Calculations on Rb₂CrCl₅·H₂O in No. 62 with r²SCAN+U yield an E_f of -1.69 eV/atom.
With GW (G0W0@r²SCAN), we obtain for HfP₂O₆F₂ in No. 164 a calculated band gap Eg of 8.43 eV.
With r2SCAN meta-GGA, we obtain for La3PdGa10 in Pmmm an avg. Bader charge (La) of 1.45 e, an avg. Bader charge (Pd) of -0.95 e and an avg. Bader charge (Ga) of -0.34 e.
Calculations on Ba₂CaOs₃O₁₂ in No. 5 with r2SCAN meta-GGA yield a hole effective mass at 27° from the normal to the ab plane of 1.6 m_e, a m*h,b of 3.4 m_e and an effective mass of holes at an angle of 7° to [10−1] of 8.3 m_e.
Calculations on dicalcium germanide (Ca₂Ge) in No. 62 with r2SCAN meta-GGA yield a main component Vzz of the EFG tensor at Ge of 1.12 ×10²¹ V/m², an EFG asymmetry parameter η at the Ge site of 0.54, an unsigned quadrupole coupling constant (QCC) of Ge of 5.30 MHz and a highest NQR transition frequency for Ge of 0.862 MHz.
Calculations on CuHgH₂F₆ in No. 14 with r2SCAN meta-GGA yield an effective mass of holes at an angle of 21° to [101] of 44 m_e.
With r2SCAN meta-GGA, we obtain for V₂Ni₉Ge in No. 123 an electron occupation of the 4p subshell per germanium atom of 3.2 and a band center ε_4p − EF of occupied Ge states of -5.05 eV.
Calculations on CsUO₃Cl in No. 11 with r2SCAN meta-GGA yield a shear elastic modulus of 14.5 GPa, an elastic modulus (E) of 36.6 GPa, a Poisson's ratio ν of 0.26, a density ρ of 5.43 g/cc, a bulk modulus of elasticity of 21.9 GPa and a universal anisotropy index A^U of 2.0.
With r2SCAN meta-GGA, we obtain for magnesium indium oxide (MgIn₂O₄) in No. 8 a NN Mg–O separation of 2.01 Å and a NN In–O separation of 2.05 Å.
With r²SCAN+U, we obtain for La₄Mn₅Si₄O₂₂ in No. 12 a stiffness matrix element C11 of 174 GPa, a stiffness matrix element C12 of 103 GPa, a stiffness matrix element C13 of 105 GPa, a stiffness matrix element C22 of 267 GPa, a stiffness matrix element C23 of 88.4 GPa and a stiffness matrix element C33 of 263 GPa.
Calculations on AgTa3O8 in Ibam with r2SCAN meta-GGA yield an electron effective mass mn* (density of states) of 1.6 m_e, a 300 K effective density of conduction-band states NC of 5e+19 per cm³, an energy separation between the two lowest conduction bands of 0.76 eV, an effective mass of a hole (m*h) of 3.8 m_e, a DOS effective mass m*_DOS (holes) of 4.8 m_e and a valence-band effective DOS at 300 K of 2.7e+20 per cm³.
Calculations on Sc₃O₃Se in No. 148 with r²SCAN + spin-orbit coupling yield a spin splitting ΔEVB of 0.00 meV, a valence-band spin-splitting coefficient α of 0.00 eV Å, a spin-splitting energy ΔE (CB) of 0.00 meV and a spin-splitting strength α in the conduction band of 0.00 eV Å.
With HSE06 hybrid DFT, we obtain for manganese gallate (MnGa₂O₄) in No. 12 a calculated direct gap Eg^dir of 3.22 eV.
Calculations on Ba₂NiPt₄Ge₃ in No. 115 with r2SCAN meta-GGA yield a worst-axis resistivity scaling figure of merit ρ0 × λ of 69.8 ×10⁻¹⁶ Ω m².
Calculations on potassium monophosphide (KP) in No. 19 with r²SCAN+rVV10 yield an E_f of -0.56 eV/atom.
With r2SCAN meta-GGA, we obtain for Ge₂As₂O₇ in No. 2 an electron occupation of the 4p subshell per arsenic atom of 1.6, a centre of gravity of the occupied As 4p states with respect to the top of the valence band of -3.61 eV, an electron occupation of the 2p subshell per oxygen atom of 5.0 and a centre of gravity of the occupied O 2p states with respect to the top of the valence band of -2.96 eV.
Calculations on Zr3Rh2PdZnAl2 in Amm2 with r2SCAN meta-GGA yield a stiffness matrix element C11 of 168 GPa, a stiffness matrix element C12 of 139 GPa, a stiffness matrix element C13 of 133 GPa, a stiffness matrix element C22 of 220 GPa, a stiffness matrix element C23 of 111 GPa and a stiffness matrix element C33 of 226 GPa.
With r2SCAN meta-GGA, we obtain for BaMg₂Ge₂ in No. 139 an electronic density of states at the Fermi level N(EF) of 0.17 per eV per atom.
With r2SCAN meta-GGA, we obtain for Pd₆GaGe in No. 123 a NN Pd–Ga separation of 2.75 Å, a NN Pd–Ge separation of 2.75 Å and a distance between nearest palladium atoms of 2.75 Å.
With r²SCAN shifted to the HSE06 gap, we obtain for RbH3Cl4 in R-3c a refractive index n (λ → ∞) of 1.57, an ε_inf of 2.47, an index of refraction at 589 nm of 1.59, a static electronic birefringence of 0.116, a 589 nm birefringence of 0.123 and an Abbe coefficient of 49.
Calculations on BaCaPtO₃ in No. 12 with r2SCAN meta-GGA yield an E_f of -2.24 eV/atom.
With r2SCAN meta-GGA, we obtain for Ta₂NiB₃ in No. 69 an electronic density of states at the Fermi level N(EF) of 0.15 per eV per atom.
With r2SCAN meta-GGA, we obtain for MoCr₄Al in No. 216 an interband part of Im ε(ω) at a photon energy of 3 eV of 27 and an interband part of Im ε(ω) at a photon energy of 5 eV of 13.
Calculations on NpTiS₃ in No. 62 with r2SCAN meta-GGA yield a V/N of 19.3 Å³ per atom.